Calculated properties

When CH3OH adsorbed on the Ru(10-15) surface is calculated with rev-vdW-DF2, the closest O(ads)–Ru(surf) contact is 2.20 Å, the C–H bond length in the adsorbate is 1.10 Å, the C–O bond length in the adsorbate is 1.45 Å and the O–H bond length in the adsorbate is 0.99 Å.